DFT-PBEsol gives Ti4CuInC2 (space group P-6m2) a volume of 13.6 Å³ per atom.

hybrid DFT (HSE06) gives PtSnTe (space group P213) a calculated minimum direct band gap of 0.53 eV.

r2SCAN, from the optical spectrum predicts that CaIn3 (space group Pm-3m) has a conduction-electron plasma energy of 7.35 eV.

Boltzmann equation in r2SCAN gives PrDyO2Te (space group P4/nmm) (temperature: 300) a Tr(κ_L)/3 at 300 K from DFT (r2SCAN) and the Boltzmann transport equation of 4.90 W/(m K), a lowest directional κ_L at 300 K (r2SCAN) of 1.69 W/(m K), a ratio of the largest to the smallest principal lattice thermal conductivity at 300 K calculated with r2SCAN of 3.8, a r2SCAN average phonon linewidth-to-frequency ratio at 300 K of 1.9 % and a wave-like tunneling fraction of the lattice thermal conductivity at 300 K from the Boltzmann transport equation with r2SCAN of 3 %.